Computed values

compound & space group & case & functional & remark & result \\
\hline
monoclinic Sr4Au & P2/m & - & r2SCAN meta-GGA & - & density of states within about 0.4 eV of the Fermi level 0.961 states/eV per atom; highest zone-centre vibration of the computed cell 118.1 cm⁻¹ \\
Sc2TiInN & P4/mmm & - & DFT (PBEsol) & - & density of states within about 0.4 eV of the Fermi level 0.683 states/eV per atom \\
trigonal Sn7Ge4Si & P3m1 & - & WC & - & density of states within about 0.4 eV of the Fermi level 0.121 states/eV per atom \\
orthorhombic Ta3Nb3S4 & Amm2 & - & rev-vdW-DF2 & doubtful & density of states within about 0.4 eV of the Fermi level 0.495 states/eV per atom \\
orthorhombic ZrPdZnIn & Imm2 & - & HSE06 hybrid DFT & - & density of states within about 0.4 eV of the Fermi level 0.304 states/eV per atom \\
tetragonal Pd4Pt4Ag & I4/mmm & - & r2SCAN+SOC & - & density of states within about 0.4 eV of the Fermi level 1.253 states/eV per atom \\
orthorhombic Co6Zn3Si2Ge & Cmmm & +2% biaxial strain in the (001) plane, other dimensions held & DFT (PBEsol) & - & density of states within about 0.4 eV of the Fermi level 0.600 states/eV per atom; energy relative to the unstrained cell 11.59 meV/atom; mean in-plane stress, positive in tension 7.873 GPa \\
CuAuAg4 & C2/m & - & DFT-LDA & - & density of states within about 0.4 eV of the Fermi level 0.266 states/eV per atom \\
hexagonal InAs & P63/mmc & - & PBEsol+D3(BJ) & - & density of states within about 0.4 eV of the Fermi level 0.403 states/eV per atom \\
monoclinic MoSnPt2Se8 & P2/m & - & DFT-LDA & - & density of states within about 0.4 eV of the Fermi level 0.410 states/eV per atom \\
trigonal Nb3Sn2S5Se5 & P3m1 & - & rVV10 & - & density of states within about 0.4 eV of the Fermi level 0.441 states/eV per atom; shear modulus (Hill average) 24.16 GPa; Young's modulus (Hill average) 60.69 GPa; elastic constant C11 123.7 GPa; elastic constant C12 31.59 GPa; elastic constant C13 15.83 GPa \\
trigonal GeSn10C & P3m1 & - & rVV10 & - & density of states within about 0.4 eV of the Fermi level 0.230 states/eV per atom \\